Calculated properties

compound	symmetry	case	method	result
B2 Hf1 O6 Sr1	R-3	V_{Hf}^0 defect	r2SCAN	M_tot(with vacancy) − M_tot(pristine) 2 Bohr magnetons
Cd1 Mg1 Te4 Zn2	I-42m	-	r2SCAN+rVV10	contribution of {001} to the surface area of the equilibrium crystal shape (ECS) 3.7 %
Ba3 O6 Te1	R-3	-	r2SCAN	D_calc 6.18 g/cc; formation energy ΔEcp relative to the most competing phases 17 meV atom⁻¹; cohesion energy 5.02 eV/atom
Ca2CuO3	Immm	-	r2SCAN	bulk modulus B 125 GPa